bare amorphous InGaZnO4, N atom (in C2H6N; bonded to 2 C, and to Ga of the surface) of reacted ZrCp(NMe2)3 (split into C9H17N2Zr (on O and Zn) and C2H6N (on Ga)), coverage 0.86 per nm² / PBEsol ΔSCF on r2SCAN+rVV10 geometries (remark: not checked against measurements; one small patch, and a learned potential made the glass; other products may be lower) / N 1s BE shift vs. N bonded to 2 C and Zr in ZrCp(NMe2)3(g) 0.75 eV
AlN(0001) with 75% OH and 25% H<sub>2</sub>O on the top-layer Al sites, surface O atom (bonded to 2 H and Al; donating an H bond to Cl, donating an H bond to O; level with the adsorbate-free surface's top heavy atom) beside intact adsorbed HfCl4, surface coverage 1.00 nm⁻² / r2SCAN ΔSCF on r2SCAN+rVV10 geometries (remark: its lab check passed, but had no case like this; the slab has an unscreened polarization field; the surface is metastable, as it has a lower form; the slab's own field lowers the top's lines by roughly 0.55 eV against the substrate's; at best metastable, as a reacted form is lower; a bond of the surface opens) / BE(O 1s) relative to E<sub>vac</sub> of the surface prior to adsorption (single-line experimental calibration) 537.77 eV
5-cation-layer unsupported (110) slab of polar Pmn2_1 HfO<sub>2</sub>, indices for (a, b, c) = (3.4, 5.1, 3.8) Å, 1 HF(ads) per 47 Å² on each side / r2SCAN+rVV10 (remark: not checked against measurements; sensitive to the arrangement of H; the k-mesh can miss a band edge) / average ionization potential of the two surfaces 7.55 eV / χ (mean of both faces) 3.17 eV / calculated VBM–CBM gap (counting any surface states) 4.38 eV
CrB-type VB / RPBE (remark: not checked against measurements) / Fermi surface area (both spin channels included) 23.0 Å⁻² / v<sub>F</sub> (Fermi-surface average) 4.32 ×10⁵ m/s / density of states at the Fermi level 0.320 states/(eV atom)
a-SiCN:H (39 at.% H, Si<sub>36</sub>N<sub>22</sub>C<sub>28</sub>H<sub>54</sub>), reaction Si-CH3 + CH3OH → Si-OCH3 + CH4 of one molecule with one Si-CH3 bond, for one representative 1.87 Å Si–C bond, attacked Si coordinated by 1 N and 3 C, leaving C by 3 H and 1 Si, at 111°, 111° and 112° to the breaking bond / r2SCAN+rVV10 (remark: this method missed its lab check on reaction energies; the glass is a bond-switching model) / change in Gibbs free energy for reaction plus byproduct release to the gas at 1 bar per gaseous species and 25 °C -1.28 eV / change in Gibbs free energy for reaction plus byproduct release to the gas at 1 bar per gaseous species and 400 °C -1.18 eV / change in Gibbs free energy for reaction plus byproduct release to the gas at 1 bar per gaseous species and 900 °C -1.04 eV
β-Si<sub>3</sub>N<sub>4</sub>, Pt at the Si position, minimum-energy configuration at every charge state / r2SCAN (remark: not checked against measurements) / relaxation volume of the defect with charge -1, electron chemical potential at the VBM 8.3 Å3 / relaxation volume of the defect with charge -1, electron chemical potential at the CBM 6.0 Å3
CH<sub>3</sub>F adsorbed on OH-terminated amorphous SiO<sub>2</sub> (4.1 OH nm⁻²), associative (non-dissociative) adsorption at 0.69 nm⁻² / r2SCAN+rVV10 (remark: this method missed its lab check; one small patch, and a learned potential made the glass; the surface is metastable, as it has a lower form) / energy of adsorption, negative when adsorption is favorable -0.53 eV
the gas-phase reaction Al(C2H5)2F → Al(C2H5)(CH2)F + CH3 / a collision-limit estimate on r2SCAN-D4//PBE0-D3(BJ) with Lindemann falloff (remark: not checked against measurements) / common logarithm of an upper bound to k in s⁻¹ at 300 °C, N<sub>2</sub> bath gas at 100 Pa -9.5
a 6-atom Ir cluster on bare NiAl(110), unreacted with the surface / RPBE (remark: the same calculation in r2SCAN+rVV10 missed its lab check; a larger cell may hold a lower, longer shape; rests on an intact structure that is metastable against reacting with the surface) / energy of the heaped or upright form less the flat-lying form 0.59 eV
gas-phase reaction SiH<sub>2</sub>I<sub>2</sub> + HCl → SiH<sub>2</sub>ClI + HI / PW6B95-D3(BJ)//ωB97X-D3(BJ) (remark: the same calculation in ωB97M-V missed its lab check on activation energies) / Δ‡H at 298 K (singlet PES, referenced to separated reactants) 134.8 kJ/mol
the gas-phase dissociative ionization e⁻ + AlMeBr2 → AlBr2⁺ + CH3 + 2 e⁻ / PBE0-D3(BJ)//ωB97X-D3(BJ) (remark: not checked against measurements) / reaction threshold energy from thermochemistry at 0 K 11.01 eV
clean stepped Si(001)-2×1 with rebonded SB steps, reaction BH3(g) → BH2* + H* (dissociative adsorption) at two neighbouring rebonded atoms at a step's foot (bare Si and bare Si), in-plane supercell area 4.73 nm² / r2SCAN+rVV10 (remark: a structure isn't fully relaxed; the steps were kept buckled, though a level form with spins is lower in some methods) / d(B-Si) of the new bond, product 1.92 Å / d(H-Si) of the new bond, product 1.49 Å
zinc blende Al<sub>0.67</sub>Sc<sub>0.33</sub>N doped with 33.3% Ga on the cation sites, zero pressure, one Sc<sub>16</sub>Al<sub>16</sub>Ga<sub>16</sub>N<sub>48</sub> SQS / HSE06 on r2SCAN+rVV10 geometries (remark: not checked against measurements) / highest occupied level relative to that of the wurtzite phase, aligned at the anions -0.20 eV / E<sub>CBM</sub> − E<sub>CBM</sub>(wurtzite), aligned at the anions -0.43 eV
a free-standing (-111) film of 3 cation layers cut from monoclinic (P21/c) ZrO2, with 4 × (O replaced by 2 F) on each face per 44 Å² cell / r2SCAN+rVV10 (remark: not checked against measurements) / mean Bader charge of the cations in cation layer 1, counted inward from the surface and averaged over the two faces 2.75 e / mean Bader charge of the cations in cation layer 2, counted inward from the surface and averaged over the two faces 2.68 e
SiH<sub>2</sub>Cl on CsCl-type RuSi(110) terminated by both Ru and Si / r2SCAN+rVV10//rev-vdW-DF2 (remark: the same calculation in rev-vdW-DF2 missed its lab check) / E<sub>form</sub> (ref. SiH<sub>4</sub>(g), HCl(g), H<sub>2</sub>(g)) -2.38 eV
gaseous 4-methylamino-3-penten-2-one (Hacnac), C atom (bonded to 3 H and C; C-C 1.49 Å), isolated molecule / PBEsol ΔSCF on r2SCAN+rVV10 geometries / C 1s XPS binding energy on the vacuum scale with single-line experimental calibration 291.10 eV / C 1s binding energy shift relative to C bonded to 4 H in gas-phase CH<sub>4</sub> 0.26 eV
gaseous AlPhCl, name: chloro(phenyl)aluminium / r2SCAN-D4//ωB97X-D3(BJ) (remark: not checked against measurements) / vertical ionisation energy (VIE) 7.73 eV / adiabatic ionization potential 6.90 eV / EA_v 1.12 eV / adiabatic electron affinity (AEA) 1.57 eV / anion VDE 1.96 eV
Si<sub>4</sub>O<sub>5</sub>N<sub>2</sub> film on the Si(001) substrate, Si atom (bonded to 1 O at 1.64 Å, 2 N at 1.77 to 1.79 Å and 1 Si at 2.56 Å; 1.4 Å from the defect's centre; 2.0 Å into the amorphous Si4O5N2 from the interface) at an O vacancy (charge 0; 2.7 Å into the amorphous Si4O5N2 from the interface) in a stack / PBEsol ΔSCF on HSE06 geometries (remark: atoms' shifts narrowly missed their lab check; one small model of the interface; the frozen core made Si's shifts 12% too large in test molecules) / ΔE<sub>B</sub>(Si 2p) relative to the same atom in the defect-free system -0.40 eV / initial-state part of the defect-induced Si 2p BE shift (same atom, with vs. without the defect) 0.06 eV / Si 2p ΔBE, final-state part (with defect minus without, same atom) -0.46 eV
SiHMe3 adsorbed on Ge(100)-(2×1), with one Cl on each dimer atom, associative (non-dissociative) adsorption at 0.78 nm⁻² / r2SCAN+rVV10 / adsorption-induced deformation energy of the surface 0.00 eV / ΔE<sub>def</sub> of the adsorbate 0.00 eV / interaction energy of the strained adsorbate and surface in the distortion/interaction analysis -0.27 eV / nonlocal dispersion contribution to the adsorption energy -0.19 eV
(0001)-oriented α-Al<sub>2</sub>O<sub>3</sub> with its surface hydroxylated to 15.3 bridging OH per nm², Al atom (in C4H10Al; bonded to 2 C, and to 2 O of the surface) of the adsorbed product of the step O-H* + AlEt3 → O-AlEt2* + C2H6, surface coverage 0.73 nm⁻² / HSE06 ΔSCF on r2SCAN+rVV10 geometries (remark: its lab check passed, but had no case like this; the product may have lower forms) / ΔBE(Al 2p3/2) vs. the substrate peak -0.44 eV
clean GaAs(111)B-(2×2) surface, reaction Al(CH3)3(g) → Al(CH3)2* + CH3* (dissociative adsorption) at two atoms of one trimer (bare As and bare As), in-plane supercell area 1.66 nm² / transition-state theory on r2SCAN+rVV10 (remark: this method missed its lab check on barriers) / decadic logarithm of the rate per available site in 1/s, from the gas phase over the barrier, at 1 Torr and 400 °C -6.4 / decadic logarithm of the rate per available site in 1/s, from the gas phase over the barrier, at 1 Torr and 550 °C -5.1 / decadic logarithm of the rate per available site in 1/s, from the gas phase over the barrier, at 1 Torr and 700 °C -4.2 / log₁₀ of the first-order rate constant for reaction from the adsorbed state, in s⁻¹, at 400 °C 1.3 / log₁₀ of the first-order rate constant for reaction from the adsorbed state, in s⁻¹, at 550 °C 3.3 / log₁₀ of the first-order rate constant for reaction from the adsorbed state, in s⁻¹, at 700 °C 4.7
dissociation of OsF<sub>4</sub> into OsF<sub>3</sub> and F in the gas phase / r2SCAN-D4//ωB97X-D3(BJ) (remark: not checked against measurements; a ground state's spin is unsure) / bond dissociation energy (BDE) at 0 K 4.47 eV
*CH<sub>2</sub>CH<sub>2</sub>I → *CH<sub>2</sub>CHI + *H over Ir(111) / optB88-vdW//rev-vdW-DF2 (remark: not checked against measurements) / reaction energy for separately adsorbed reactants and products 0.13 eV
a shorted capacitor of polar (Pca21) Hf0.5Zr0.5O2 (001) between W(110) electrodes, 8 cation planes thick, ordered alloy, bcc W strained to fit the film, abrupt single-domain model, polarization counted from cubic fluorite, with 1/6 O added for each outermost cation at its top interface, polarized away from the top interface, planes counted from the interface that the polarization points away from / r2SCAN+rVV10 (remark: not checked against measurements) / LDOS at E<sub>F</sub> (cation plane 1) 0.073 per eV per cation / LDOS at E<sub>F</sub> (cation plane 2) 0.0032 per eV per cation / LDOS at E<sub>F</sub> (cation plane 3) 0.00022 per eV per cation / LDOS at E<sub>F</sub> (cation plane 4) 2e-05 per eV per cation / LDOS at E<sub>F</sub> (cation plane 5) 5.6e-05 per eV per cation / LDOS at E<sub>F</sub> (cation plane 6) 0.00063 per eV per cation